## Rb5AuSn4 in Cm
DFT (r2SCAN) results
ΔE$_{f}$: -0.32 eV/atom

## KCo$_{2}$O$_{3}$ in Cc
r²SCAN+U+rVV10 results
ΔE$_{f}$: -1.32 eV/atom

## Rb$_{4}$P$_{2}$O$_{7}$ in Cm
DFT (r2SCAN) results
ΔE$_{f}$: -2.38 eV/atom

## RaCd$_{2}$As$_{2}$ in P$\bar{3}$m1
hybrid DFT (HSE06) results
ΔE$_{f}$: -0.69 eV/atom